rock salt MgO, Hf atom occupying a Mg lattice site (HfMg), charge +2, atom: Mg with 6 O at 2.04 to 2.17 Å, 3.1 Å from the defect by HSE06 ΔSCF on r2SCAN geometries (remark: such values missed their lab check, which had only other elements; the frozen core may make Mg's shifts 10 to 20% too large) => core-level Mg 2p binding-energy shift (relative to the perfect crystal) 0.90 eV